Calculations on CH3OH_ad on the ruthenium (0001) facet already bearing Cp ligands at a surface density of 1.9 nm⁻² (in-plane cell area 1.59 nm²) with rev-vdW-DF2 (remark: this method missed its lab check on clean surfaces; the clean surface's cell may differ in width) yield a ΔE_ads relative to the clean surface (positive = weaker adsorption) of 0.16 eV. With rev-vdW-DF2, we obtain for NH2 on EtCp-precovered Ir(111) (1.2 EtCp/nm²) (in-plane cell area 1.61 nm²) (remark: this method missed its lab check on clean surfaces; the clean surface's cell may differ in width) a ΔE_ads relative to the clean surface (positive = weaker adsorption) of 0.21 eV. With optB88-vdW//rev-vdW-DF2, we obtain for Mo((CH3)3CN)2(N(CH3)2)2 adsorbed on Mo(110) precovered with 9.1 NH per nm² (in-plane cell area 1.75 nm²) (remark: the same calculation in rev-vdW-DF2 missed its lab check on clean surfaces; it may split as it lands; it binds differently on the clean surface) a ΔE_ads relative to the clean surface (positive = weaker adsorption) of 3.32 eV. Calculations on H2 on H-precovered Rh(111) (7.9 H/nm²) (in-plane cell area 1.01 nm²) with r2SCAN+rVV10//rev-vdW-DF2 (remark: the same calculation in rev-vdW-DF2 missed its lab check on clean surfaces; it may split as it lands; the slab's lower magnetic state isn't used) yield a ΔE_ads relative to the clean surface (positive = weaker adsorption) of 0.08 eV.